Computed values

t-HfO2 (110) slab in vacuum (P42/nmc, 6 cation layers), indexing cell: 3.6 × 3.6 × 5.2 Å, surface substitution: O → 2 F, count on each face: 2 per 26 Å² cell
functional: HSE06 on r2SCAN+rVV10 geometries
remark: not checked against measurements; it may have no barrier to the lower form; only metastable; the k-mesh can miss a band edge
electron affinity (from the bulk band edge, mean of both faces): 2.84 eV